Calculated properties

rev-vdW-DF2 gives a two-dimensional crystal of monoclinic Sb3ScSe4Te2 (space group Cm) (2-layer-thick film) (remark: doubtful) a conduction band minimum below the vacuum level of 5.8 eV.
vdW-DF-cx predicts that rhombohedral Cd4S4TeZn (11-20) (space group R3m) (6.2-Å-thick slab) has a conduction band minimum below the vacuum level of 3.8 eV.
r²SCAN gives monoclinic Cl2K (010) (space group C2/m) (4.3-Å-thick slab) a conduction band minimum below the vacuum level of 3.6 eV.
HSE predicts that the (010) surface of Mg2AgInS4 (space group Cm) (4.1 Å film) has a conduction band minimum below the vacuum level of 3.4 eV.
HSE12 predicts that a two-dimensional crystal of monoclinic ordered Hf0.5Ti0.5Se2 (space group C2/m) (thickness 1 layer) (remark: doubtful: this k-mesh is coarse for a metal) has a conduction band minimum below the vacuum level of 5.1 eV.
HSE predicts that monoclinic Al2As4Ga3P (010) (space group Cm) (4.0-Å-thick slab) has a conduction band minimum below the vacuum level of 3.5 eV.
HSE06+D3 predicts that a two-dimensional crystal of triclinic Br2ClIn (space group P1) (2-layer-thick film) has a conduction band minimum below the vacuum level of 4.0 eV.
WC predicts that monoclinic BiCaClS2 (100) (space group C2/m) (19.7-Å-thick slab) has a conduction band minimum below the vacuum level of 4.1 eV.
r²SCAN gives the (100) surface of Pb3SnSe4 (space group I4/mmm) (15.2 Å film) a conduction band minimum below the vacuum level of 3.7 eV.
r2SCAN+rVV10 predicts that the (11-20) surface of ULa2O6 (space group P-3m1) (5.9 Å film) has a conduction band minimum below the vacuum level of 3.8 eV.
DFT-LDA predicts that trigonal Ag2CaS2 (11-20) (space group P-3m1) (4.1-Å-thick slab) has a conduction band minimum below the vacuum level of 3.9 eV.
GGA-PBEsol predicts that the (001) surface of K5AuI4 (space group I4/mmm) (17.3 Å film) has a conduction band minimum below the vacuum level of 2.3 eV.